Computed values

[binary-encounter-Bethe (BEB) theory on G0W0 levels//ωB97X-D3(BJ)] gaseous Ge(OEt)3, name: triethoxogermanium (remark: not checked against measurements): total electron-impact ionization cross section at 70 eV = 26.3 Å², total electron-impact ionization cross section at 100 eV = 25.9 Å², total electron-impact ionization cross section at 200 eV = 20.8 Å², total electron-impact ionization cross section at 500 eV = 12.4 Å², total electron-impact ionization cross section at 1000 eV = 7.51 Å²
[binary-encounter-Bethe (BEB) theory on G0W0 levels//ωB97X-D3(BJ)] gaseous WCl3Br2, name: dibromotrichlorotungsten (remark: not checked against measurements): total electron-impact ionization cross section at 70 eV = 23.7 Å², total electron-impact ionization cross section at 100 eV = 22.5 Å², total electron-impact ionization cross section at 200 eV = 17.1 Å², total electron-impact ionization cross section at 500 eV = 9.73 Å², total electron-impact ionization cross section at 1000 eV = 5.81 Å²